DFT results

Ni2HfSnO6 [R3]
functional: GGA-PBE
net spin moment: 0.40 μ_B/atom

V2S3Se [P-6m2], P-6m2 order with 20% unlike pairs
functional: PET-OMat-S (machine-learned potential)
remark: doubtful: it includes the strain energy of another functional's geometry
formation energy per atom: -0.81 eV atom⁻¹

Sb₃B₅N₈ [Pmm2]
functional: DFT-LDA
remark: doubtful: it includes the strain energy of another functional's geometry
formation energy per atom: -0.10 eV atom⁻¹

germanium monoxide (GeO) [Fm-3m]
functional: MACE-MPA-0 (machine-learned potential)
average volume per atom: 13.7 Å³ per atom

aluminum niobate (AlNbO₄) [P-4m2]
functional: GGA-PBE
remark: doubtful: the cell is unstable against strain in DFT
elastic stiffness constant C11: 356.3 GPa
elastic stiffness constant C12: 254.0 GPa
elastic stiffness constant C13: 63.14 GPa
elastic stiffness constant C33: 247.0 GPa
elastic stiffness constant C44: -416.9 GPa

Hf3ZrS8 [P2/m]
functional: GLLB-SC
calculated band gap: 1.73 eV

GaAlAsSb [P3m1]
functional: r²SCAN
remark: doubtful: it includes the strain energy of another functional's geometry
formation energy per atom: -0.36 eV atom⁻¹

HfNbSe₂Te₂, nanosheet
functional: AM05
formation energy per atom: -0.81 eV atom⁻¹

Pb4Ti2Sb2O13 [Imm2], +0.75% biaxial strain in the (100) plane
functional: GGA-PBE
average volume per atom: 14.1 Å³ per atom

A15 Zr₃Au, +2% (110) biaxial strain, out-of-plane dimension fixed
functional: r²SCAN
density of states within about 0.2 eV of the Fermi energy: 0.975 states/eV per atom

CoAg₂Al [P3m1], pressurized to 15 GPa
functional: TPSS
density of states within about 0.2 eV of the Fermi energy: 0.536 states/eV per atom
Fermi velocity averaged over the Fermi surface: 4.465 10⁵ m/s
degree of spin polarisation around EF: -32.10 %
largest on-site spin moment: 1.121 μ_B

Ga₂S₂Se [Imm2], under biaxial strain of +1.2% in the (100) plane
functional: GGA-PBE
remark: without LO-TO splitting
highest optical phonon frequency at Γ: 327 cm^-1